First-principles data

Task: estimate the LAK result for RbKHgSb (P-3m1) (remark: doubtful: it includes the strain energy of another functional's geometry).
Answer: relative energy vs. the P$\bar{6}$m2 polymorph -4.35 meV atom⁻¹